Computed values

Crystal & System & Theory & Remark & Result \\
\hline
surface reaction NbF$_5$_ad → NbF$_4$_ad + F_ad on Si-terminated NbSi$_2$(10$\bar{1}$2) in the presence of 7.8 coadsorbed Cl per nm² & surface cell area 1.53 nm² & r2SCAN+rVV10//rev-vdW-DF2 & the same calculation in rev-vdW-DF2 missed its lab check on clean surfaces' barriers; the surface itself rearranges; the layer rearranges into a lower form than its reference; the layer has a lower arrangement that the search missed; counts from the reactant's rearranged layer & activation barrier from the adsorbed reactant 0.27 eV \\
H$_2$O* → OH* + H* on Rh(111) precovered with 3.0 CH$_2$CHCH$_2$/nm² & surface cell area 1.01 nm² & optB88-vdW//rev-vdW-DF2 & the same calculation in rev-vdW-DF2 missed its lab check on clean surfaces' barriers & activation barrier from the adsorbed reactant 0.76 eV; reverse activation barrier from the separately adsorbed products 0.80 eV; energy of the transition state relative to the gas-phase reactant 0.38 eV \\
reaction AlH(CH$_3$)$_2$* → Al(CH$_3$)$_2$* + H* on Al-terminated Al$_3$Ti(110) precovered with 3.6 N(CH$_3$)$_2$ per nm² & surface cell area 1.4 nm² & r2SCAN+rVV10//rev-vdW-DF2 & the same calculation in rev-vdW-DF2 missed its lab check on clean surfaces' barriers; the layer rearranges into a higher form than its reference, and a lower one may exist; an adsorbed state may be short-lived; it may split as it lands; only an estimate, as no saddle converged; the top lies below the separated reactants or products & activation barrier from the adsorbed reactant -0.02 eV \\
Ru(acac)2(CO)$_2$* → Ru(acac)(CO)$_2$* + acac* on Ru(0001) with 5.0 O nm⁻² preadsorbed & 1.59 nm² cell, acac: acetylacetonate & RPBE//rev-vdW-DF2 & a lower path may have been missed; DFT didn't follow the whole path; the reactant is unbound in this method, so this means little & activation barrier from the adsorbed reactant 0.52 eV \\
cyclo[CH$_2$CH$_2$CH$_2$CH$_2$CH$_2$](a) → cyclo[CH$_2$CH$_2$CH$_2$CH$_2$CH](a) + H(a) step on a NiAl(100) slab with Al termination & - & optB88-vdW//rev-vdW-DF2 & the same calculation in rev-vdW-DF2 missed its lab check & activation barrier from the adsorbed reactant 0.86 eV; energy of the transition state relative to the gas-phase reactant 0.39 eV \\
reaction Ti(N(CH3)2)2Cl2* → Ti(N(CH3)2)Cl2* + N(CH3)2* on Si-terminated C54-TiSi2(111) precovered with 3.7 N(CH3)2 per nm² & surface cell area 1.36 nm² & optB88-vdW//rev-vdW-DF2 & the same calculation in rev-vdW-DF2 missed its lab check on clean surfaces' barriers; the barrier may be too high, as the path starts above the reactants' lowest state; the layer rearranges into a higher form than its reference, and a lower one may exist & activation barrier from the adsorbed reactant 2.41 eV; energy of the transition state relative to the gas-phase reactant 1.73 eV \\
reaction SiH$_2$I$_2$* → SiH$_2$I* + I* on Si-terminated TaSi$_2$(10$\bar{1}$2) precovered with 3.9 N(CH$_3$)$_2$ per nm² & surface cell area 1.53 nm² & RPBE//rev-vdW-DF2 & an adsorbed state may be short-lived; it may split as it lands; the layer rearranges into a higher form than its reference, and a lower one may exist; only an estimate, as no saddle converged; the reactant is unbound in this method, so this means little & activation barrier from the adsorbed reactant 2.31 eV \\
reaction Ir(CH2CHCHCH2)(Cp)* → Ir(CH2CHCCH2)(Cp)* + H* on Ir(211) precovered with 7.7 CO per nm² & surface cell area 1.82 nm² & r2SCAN+rVV10//rev-vdW-DF2 & the same calculation in rev-vdW-DF2 missed its lab check on clean surfaces' barriers & activation barrier from the adsorbed reactant 0.93 eV; energy of the transition state relative to the gas-phase reactant -2.53 eV \\